Simulation summary

compound & space group & system & method & remark & result \\
\hline
NaMg14Nb & P-6m2 & - & LDA (VWN) & - & N(E) within ~0.4 eV of EF 0.549 states/eV per atom \\
YSc2In2N5 & Cmcm & - & DFT (PBEsol) & doubtful: it includes the strain energy of another functional's geometry & energy difference ΔE with respect to the I4mm ordered configuration 4.170 meV atom⁻¹ \\
VCr2AlO6 & R3 & biaxially strained by -1% in the (0001) plane & SevenNet-0+D3(BJ) (machine-learned potential) & not the ground state & cell volume per atom 9.8 Å³/atom \\
OsRu3P8 & C2/m & - & DFT (PBEsol) & - & cell volume per atom 14.4 Å³/atom \\
WVS2Se2 & P3m1 & biaxially strained by +2% in the (0001) plane & PBE+D3(BJ) & - & a-axis length 3.279 angstrom; cell parameter along the c axis 12.10 angstrom; D_calc 6.735 g/cm^3; average nearest-neighbor distance ⟨dNN⟩ 2.433 angstrom; shortest Se–X distance (X in the first shell) 2.502 angstrom; longest Se–X distance (X = first-shell neighbor) 2.545 angstrom \\
Mn2FeNi3 & Pmmm & uniaxial [100] strain of -3%, laterally clamped & vdW-DF-cx & - & N(E) within ~0.2 eV of EF 1.263 states/eV per atom; electron spin polarization in an energy window around EF 18.57 %; largest local magnetic moment (spin contribution) 2.288 μ_B \\
Li2PbMoSe4 & Pmm2 & at 2 GPa & DFT (PBEsol) & - & cell volume per atom 20.7 Å³/atom \\
Sn4ZnSe5 & I4/mmm & at 6 GPa & r2SCAN meta-GGA & doubtful & N(E) within ~0.2 eV of EF 0.111 states/eV per atom \\